DD-PBE0 run on monoclinic La1 P2 S7 Tl2 (C2/m, #12), neutral vacancy on the P sublattice (VP) (next to 4 S), supercell of 24 atoms (remark: doubtful) finished: calculated largest Eg near the Fermi energy = 1.073 eV, total spin moment ms of the cell = 0.000 μ_B, highest spin magnetic moment among all atomic sites = 0.000 μ_B